vdW-DF-C09 predicts that ordered TiS0.5Se1.5 (space group No. 164) (P-3m1 order with 25% unlike pairs) has a heat of formation of -1.3 eV per atom.
r²SCAN predicts that NiCuSn (space group P3m1) has a heat of formation of 0.2 eV per atom.
LAK gives BaZrTi2O7 (space group No. 74) (remark: doubtful: it includes the strain energy of another functional's geometry) a heat of formation of -3.4 eV per atom.
vdW-DF-cx predicts that WVO4 (space group No. 14) (spins ferromagnetic) (remark: doubtful) has a heat of formation of -2.4 eV per atom.